DFT results

At the PET-OMat-S (machine-learned potential) level, cubic Ni4AgS8 [F-43m] shows a longitudinal speed of sound in a polycrystal of 4.847 km/s, a transverse speed of sound in a polycrystal of 2.357 km/s and an elastic Debye temperature of 302.8 K. At the BEEF-vdW level, tetragonal Rb10CuAuO4Te2 [I4/mmm] shows a median energy of the optical transitions of 5.004 eV. According to optB88-vdW, a neutral hafnium-site vacancy (site 2 of 4) in trigonal ordered HfS0.25Se1.5Te0.25 [P3m1] (36-atom cell, μi = μi(pure element)) (remark: doubtful: it includes the strain energy of another functional's geometry) has a defect formation energy of 7.41 eV. At the PBEsol level, neutral antisite arsenic on the copper sublattice (12-fold site) in tetragonal CaCu6As2 [P4/mmm] (36-atom cell, μi = μi(pure element)) shows a defect formation energy of -0.31 eV. At the rVV10 level, a neutral molybdenum-site vacancy in hexagonal TiMo2TaS8 [P-6m2] (36-atom cell, μi = μi(pure element)) shows a defect formation energy of 5.40 eV. According to PBEsol, tetragonal SrMg2Ag4 [I4/mmm] has a bulk modulus of 60 GPa. According to DD-r2SCANH, MgO has a calculated widest gap near the Fermi level of 8.622 eV and a calculated gap between filled and empty levels of 8.622 eV. When it is measured, the band gap is 7.7 eV (rock salt). At the optB86b-vdW level, orthorhombic ordered ZnSe0.75Te0.25 [Pmm2] shows a calculated widest gap near the Fermi level of 1.111 eV and a calculated gap between filled and empty levels of 1.111 eV. At the r2SCAN level, a neutral indium self-interstitial in tetragonal Pt8In2P [P4/mmm] (33-site supercell) shows a density of states within about 0.4 eV of the Fermi level of 0.303 states/eV per atom. At the LDA level, substitutional tin on the aluminum site (site 2 of 4) in monoclinic ordered Ba0.25Ca0.75Al2 [Cm] (1 in every 24 substituted) (remark: doubtful: it includes the strain energy of another functional's geometry) shows a substitution energy of -0.31 eV. According to PET-OMAD-S (machine-learned potential), orthorhombic ordered Rb0.6Li0.4I [Immm] (remark: without LO-TO splitting) has a top optical phonon of 301 cm-1. At the r2SCAN+D3(BJ) level, substitutional silver on the tantalum site in 6H-Ba4Ta2O9 [P6_3/m] (1 in every 4 substituted) shows a calculated widest gap near the Fermi level of 2.864 eV and a calculated gap between filled and empty levels of 1.771 eV.